DFT results

| Crystal | System | Theory | Remark | C_Q (e²qQ/h) of ¹⁷O [MHz] |
|---|---|---|---|---|
| amorphous phase of InGaZnO4 (270 K/ps quench) | O atom (bonded to 1 In, 1 Ga and 2 Zn; 3.80 Å from the defect) at an O vacancy (charge 0; the missing O was bonded to 1 In, 1 Ga and 2 Zn; nearest metals Zn at 1.8 Å, Ga at 1.9 Å, In at 2.0 Å, Zn at 2.5 Å and Zn at 3.7 Å) | LAK on r²SCAN geometries | such values missed their lab check; a learned potential made the glass | -2.23 |